Bi0.5La0.5ScO3/Ba0.5Pb0.5Zr0.5Sn0.5O3 interface, (001) orientation, at the in-plane lattice constant of Ba0.5Pb0.5Zr0.5Sn0.5O3 / a dielectric-dependent hybrid + spin-orbit coupling (remark: this method failed a lab check: barrier for electrons) / electron barrier from the first layer into the second: 0.002 eV
InP0.1875As0.8125/In0.625Al0.0625Ga0.3125As interface, (001) orientation, at the in-plane lattice constant of InP0.1875As0.8125 / HSE06 + spin-orbit coupling / electron barrier from the first layer into the second: 0.019 eV / hole barrier from the first layer into the second: -0.110 eV / theoretical first layer's gap: 0.484 eV / theoretical second layer's gap: 0.392 eV
Ga0.5Al0.5N/Ga0.6875Al0.3125N interface, (10−10) orientation, at the in-plane lattice constant of GaN / HSE06 + spin-orbit coupling / electron barrier from the first layer into the second: -0.192 eV / theoretical first layer's gap: 3.979 eV / theoretical second layer's gap: 3.695 eV
In0.625Al0.0625Ga0.3125As/In0.25Ga0.75As0.5625Sb0.4375 on InP(001) / HSE06 + spin-orbit coupling / electron barrier from the first layer into the second: 0.314 eV / hole barrier from the first layer into the second: -0.453 eV / theoretical first layer's gap: 0.630 eV / theoretical second layer's gap: 0.491 eV
In0.375Al0.625As0.3125Sb0.6875/Ga0.1875Al0.8125Sb interface, (001) orientation, at the in-plane lattice constant of GaSb / HSE06 + spin-orbit coupling / electron barrier from the first layer into the second: 0.205 eV / hole barrier from the first layer into the second: -0.053 eV / theoretical first layer's gap: 1.219 eV / theoretical second layer's gap: 1.371 eV
Ge0.5625Si0.4375/Sn0.03125Si0.96875 interface, (001) orientation, at the in-plane lattice constant of Si0.5Ge0.5 / HSE06 + spin-orbit coupling / electron barrier from the first layer into the second: -0.432 eV / hole barrier from the first layer into the second: 0.290 eV / theoretical first layer's gap: 0.966 eV / theoretical second layer's gap: 0.824 eV
KNbO3/K0.5Ag0.5TaO3 on KNbO3(001) / a dielectric-dependent hybrid + spin-orbit coupling (remark: this method failed a lab check: barrier for electrons) / electron barrier from the first layer into the second: 0.750 eV
Ga0.875Al0.125P/Ga0.375Al0.625P interface, (001) orientation, at the in-plane lattice constant of Al0.3125Ga0.6875P / HSE06 + spin-orbit coupling / electron barrier from the first layer into the second: -0.305 eV / hole barrier from the first layer into the second: 0.299 eV / theoretical first layer's gap: 2.228 eV / theoretical second layer's gap: 2.222 eV